Simulation summary

* orthorhombic MgGeN2, (0 1 0) facet, against: GaN: band alignment in G0W0 (on r2SCAN's bands) barrier for electrons from GaN by G0W0 1.05 eV, barrier for holes from GaN by G0W0 0.09 eV, limiting barrier from GaN by G0W0 0.09 eV